bcc Mo Σ3 (111)[1-10] symmetric tilt grain boundary containing P solute, area per solute atom of 0.69 nm² | r²SCAN (remark: this method missed its lab check) | impurity segregation energy from substitutional solution in bulk molybdenum, energetically most favourable site (negative if bound): -1.83 eV